r2SCAN meta-GGA run on ZrTiAs [I4/mmm, #139], under an applied pressure of 15 GPa finished: average DOS within approximately ±0.2 eV of the Fermi level = 0.445 states/eV per atom
r²SCAN+rVV10 run on PbHg4Se5 [Imm2, #44] (remark: doubtful: it includes the strain energy of another functional's geometry) finished: enthalpy of formation = -0.2 eV atom⁻¹
r2SCAN meta-GGA run on LaYW2N6 [Amm2, #38] finished: enthalpy of formation = -1.2 eV atom⁻¹
SOGGA11 run on PbSn3Se2S2 [Cmmm, #65] finished: bulk modulus B = 65 GPa